DFT results

[PBEsol] Cu (Fm-3m), adsorbed H* on the (111) facet, non-reconstructed (557) slab, terraces 12.4 Å across, H at the (100)-type close-packed step, line density 1/(7.6 Å), H–Cu bonds: 2 to the step edge, 2 to the step foot: height h above the ideal (unrelaxed) step edge = -0.70 angstrom, in-plane offset Δx from the unrelaxed step edge in the step-down direction = 1.07 angstrom, nearest H–Cu separation = 1.81 angstrom